First-principles data

formula & space group & method & heat of formation [eV/atom] \\
\hline
Cu4(SO4)Te & P213 & DFT (r2SCAN) & -0.68 \\
KSb3O4Cl2 & Amm2 & r2SCAN+rVV10 & -1.57 \\
CdZn2S3 & Cc & DFT (r2SCAN) & -0.91 \\
Pd6Ag3Sn & C2/m & DFT (r2SCAN) & -0.24 \\
Li4Cr5Ti3O16 & Cm & r2SCAN+U & -2.64 \\
La-4310 (La4Ni3O10) & Cmce & DFT (r2SCAN) & -2.69 \\
ThTe2I2 & C2/m & rev-vdW-DF2 & -0.99 \\
SnGe3Te4 & R3m & r2SCAN+rVV10 & -0.09 \\